Calculated properties

cubic Ti12Zn2AlGa in Fm-3 by DFT (LDA) => electronic DOS in a window of about ±0.4 eV centered on the Fermi energy 1.225 states/eV per atom
tetragonal HfTiV2Ge2 in I4mm, niobium dopant on a titanium site, 1/5 substitution by DFT-PBEsol => electronic DOS in a window of about ±0.4 eV centered on the Fermi energy 0.547 states/eV per atom
tetragonal La2Ru3RhGe4 in P-4m2, neutral antisite lanthanum on the ruthenium sublattice (site 1 of 3), 30-atom host supercell by hybrid DFT (HSE06) => electronic DOS in a window of about ±0.4 eV centered on the Fermi energy 0.387 states/eV per atom
trigonal TiMo3S2Te6 in P3m1, neutral sulfur vacancy (site 1 of 2), 36-atom host supercell by r2SCAN+rVV10 => electronic DOS in a window of about ±0.4 eV centered on the Fermi energy 0.383 states/eV per atom
Cu10Sn3 in P63/m by r2SCAN+rVV10 => electronic DOS in a window of about ±0.4 eV centered on the Fermi energy 0.211 states/eV per atom
trigonal Ta2W2Mo3P7 in P3m1, iron dopant on a tungsten site (site 1 of 2), 1/8 substitution by DFT-PBEsol => electronic DOS in a window of about ±0.4 eV centered on the Fermi energy 0.374 states/eV per atom, spin polarization near the Fermi level 0.89 %, total spin moment per cell 2.321 μB, maximum site-projected spin moment 1.813 μB
tetragonal HfTi5N6 in P4/mmm, oxygen dopant on a nitrogen site (site 3 of 4), 1/24 substitution by r2SCAN+rVV10 => electronic DOS in a window of about ±0.4 eV centered on the Fermi energy 0.401 states/eV per atom
orthorhombic WRh2Co in Amm2, nickel dopant on a cobalt site, 1/8 substitution by hybrid DFT (HSE06) (remark: doubtful: the cell isn't fully relaxed) => electronic DOS in a window of about ±0.4 eV centered on the Fermi energy 0.368 states/eV per atom, spin polarization near the Fermi level 15.26 %, total spin moment per cell 12.49 μB, maximum site-projected spin moment 2.195 μB
hexagonal Au2Bi3 in P63/mmc, indium dopant on a gold site, 1/12 substitution by DFT-PBEsol => electronic DOS in a window of about ±0.4 eV centered on the Fermi energy 0.371 states/eV per atom
cubic Ca3Ir4Ge4 in I-43m, neutral antisite germanium on the iridium sublattice, 33-atom host supercell by r2SCAN+SOC => electronic DOS in a window of about ±0.4 eV centered on the Fermi energy 0.270 states/eV per atom
tetragonal Ca2Zn4AlGe3 in P-4m2, silver dopant on a zinc site (site 3 of 3), 1/16 substitution by DFT-PBEsol => electronic DOS in a window of about ±0.4 eV centered on the Fermi energy 0.199 states/eV per atom
MoCoNi2 in I4/mmm, neutral Co vacancy, 36-atom cell by DFT (r2SCAN) => electronic DOS in a window of about ±0.4 eV centered on the Fermi energy 0.990 states/eV per atom
tetragonal ZrTa2Nb3 in P4/mmm by hybrid DFT (HSE06) => electronic DOS in a window of about ±0.4 eV centered on the Fermi energy 1.184 states/eV per atom
Ti5As2S in Pbam by DFT-PBEsol => electronic DOS in a window of about ±0.4 eV centered on the Fermi energy 0.763 states/eV per atom
SrMg4Ge3 in P4/mmm by DFT-PBEsol => electronic DOS in a window of about ±0.4 eV centered on the Fermi energy 0.204 states/eV per atom
CrN in I4/mmm, Pb substituting for Cr, 1 in 16 by DFT-PBEsol => electronic DOS in a window of about ±0.4 eV centered on the Fermi energy 0.637 states/eV per atom, spin polarization near the Fermi level 6.78 %, total spin moment per cell 2.654 μB, maximum site-projected spin moment 2.124 μB